Simulation summary

According to hybrid DFT (HSE06), C substituting for Zn in zinc-blende ZnSe [F-43m] (1 in 16) has a calculated largest spacing between adjacent energy levels near the Fermi level of 1.906 eV and a calculated HOMO-LUMO gap of 1.906 eV. Experimentally, undoped ZnSe (F-43m) has a band gap of 2.8 eV (0 K).
At the DFT (PBEsol) level, a neutral Y vacancy (next to 1 Pt and 5 S) in Y5PtS4 [I4/mmm] (30-atom cell) shows an average DOS within approximately ±0.4 eV of the Fermi level of 0.459 states/eV per atom.
According to DFT (r2SCAN), Pt incorporated on the Ir sublattice (Pt_Ir) in Ru-Ir-Ni-Al compound RuIrNi₂Al₄ [R3̄m] (1 out of 4) has an average DOS within approximately ±0.4 eV of the Fermi level of 0.468 states/eV per atom.
According to hybrid DFT (HSE06), a neutral In vacancy in Ag3CuIn8 [P422] (24-atom cell) has an average DOS within approximately ±0.4 eV of the Fermi level of 0.357 states/eV per atom.
At the DFT (r2SCAN) level, a (112̄0)-oriented surface of InGaAlAs₃ (indium gallium aluminum arsenide) [P3m1] (slab thickness = 10.3 Å) shows a γ_surf of 0.7 J/m².
According to DFT (PBEsol), the Hf-Sc-Rh-In compound Hf₂ScRh₂In₃ [Ama2] has an average DOS within approximately ±0.4 eV of the Fermi level of 0.538 states/eV per atom.
According to DFT (PBEsol), a (100)-oriented surface of Ce-Rh-Sn compound CeRh₂Sn₂ [P4/nmm] (slab thickness = 6.6 Å) has a net magnetization of 0.2 μB per atom.
At the DFT (r2SCAN) level, L12 ScIr3 [Pm-3m] shows an average DOS within approximately ±0.4 eV of the Fermi level of 0.873 states/eV per atom.
According to DFT-LDA, a sheet of TaO2I [Cmcm] (1 layer) has an IP of 5.7 eV.
According to SG4, beta-As₂Te₃ has a calculated HOMO-LUMO gap of 0.172 eV.
According to PET-OMat-S (machine-learned potential), the Mn-Fe-Sn compound Mn₃Fe₃Sn₂ [Pm] has an E_form of 0.1 eV per atom.
At the DFT-LDA level, a (112̄0) thin film of BaSrCuGe (barium strontium copper germanide) (around 9 Å in thickness, indices relative to the ordered structure's axes, outermost Ba exchanged for La) shows a net magnetization of 0.0 μB per atom.
At the HSE12s level, a (112̄0)-oriented surface of Ti-Ta-W compound TiTaW [P3m1] (slab thickness = 6.8 Å) shows a calculated VBM–CBM gap of 0.0 eV.
At the PET-MAD-S 1.6 (machine-learned potential) level, the (10-11) surface of Pt2Ag3 [R-3m] (4.8 Å film) shows a γ_surf of 1.4 J/m².
At the hybrid DFT (HSE06) level, a (101̄0)-oriented surface of Yb-Hg compound YbHg₃ [P6₃/mmc] (slab thickness = 11.2 Å) shows a work function Φ of 3.3 eV.
According to vdW-DF2, the Hg1 S1 Se1 Zn1 (010) surface [Pm] (slab thickness = 18.1 Å) has an electron affinity (EA) of 5.2 eV.
At the PBEsol+DMFT level, MgMn₂Cl₆ (magnesium manganese chloride) [C2/m] (remark: not the ground state) shows a calculated VBM–CBM gap of 5.1 eV.
According to hybrid DFT (HSE06), neutral Ga on the Al site (Ga_Al) (site 3 of 4) in GaAl₇N₈ (gallium aluminum nitride) [Fmm2] (64 atoms/cell) has a calculated largest spacing between adjacent energy levels near the Fermi level of 4.311 eV and a calculated HOMO-LUMO gap of 4.311 eV.
According to GAM, a neutral vacant Li site (Va_Li) in double perovskite LiLa₂SbO₆ (40-atom supercell, elemental reference states) (remark: doubtful: it includes the strain energy of another functional's geometry) has a ΔE_f of 4.6 eV.
At the DFT-LDA level, a (101̄0)-oriented surface of CaPb₂Te₃ (calcium lead telluride) [P3̄m1] (slab thickness = 11.8 Å) (remark: doubtful: it includes the strain energy of another functional's geometry) shows a γ_surf of 0.6 J/m².
According to DFT (PBEsol), the (11-20) surface of BaZrP2 [R-3m] (5.9 Å film) has an average DOS within approximately ±0.2 eV of the Fermi level of 0.621 states/eV per atom.
According to DFT (PBEsol), a neutral vacant Sc site (Va_Sc) in InScN₂ (indium scandium nitride) [Pmc2₁] (32 atoms/cell) has a total spin magnetic moment of the cell of 3 μB.
At the HSEsol level, the CsCl-type ScAu (110) surface (slab thickness = 9.5 Å) shows an average DOS within approximately ±0.2 eV of the Fermi level of 0.683 states/eV per atom.
According to DFT-LDA, a nanosheet of ZrW₂O₈ (zirconium tungsten oxide) [P3̄m1] (2-layer) has an IP of 9.2 eV.